[HSE06] Zr2Ti2Ru (space group R-3m): volume = 18.4 Å³/atom
[r2SCAN] Nb2MoAu (space group Fm-3m): volume = 17.3 Å³/atom
[PBEsol] BaGeN2 (space group P4/nmm): volume = 15.2 Å³/atom
[SevenNet-0 (machine-learned potential)] Na3HF2 (space group Immm): volume = 13.3 Å³/atom